With optB88-vdW//r2SCAN+rVV10, we obtain for bis(ethylcyclopentadienyl)ruthenium adsorbed on a full inhibitor layer of octylphosphonic acid (bound by OctPO3H2 → PC8H18O3* + ½ H2; 5.0 per nm²) on clean (100)-oriented TiN surface (supercell area of 1.78 nm²) (remark: not checked against measurements; its electronic state is in doubt) a molecular adsorption energy, E(surface + molecule) − E(surface) − E(molecule) of -0.70 eV. With optB88-vdW//r2SCAN+rVV10, we obtain for H2O adsorbed on a full inhibitor layer of butyl(dimethylamino)dimethylsilane (bound by SiMe2(nBu)(NMe2) + H* → SiC6H15* + C2H7N; 2.5 per nm²) on amorphous HfO2 with 6.7 OH per nm² (1.19 nm² cell) (remark: r2SCAN+rVV10 missed its lab check on layers' densities and losses; one patch of a glass that a learned potential made) a molecular adsorption energy, E(surface + molecule) − E(surface) − E(molecule) of -0.98 eV.